First-principles data

r2SCAN meta-GGA run on CsLi3(N3)4 (C2/m) finished: magnetic moment = 0.00 μB/atom
r²SCANh run on Sc3AlO6 (R-3) finished: magnetic moment = 0.00 μB/atom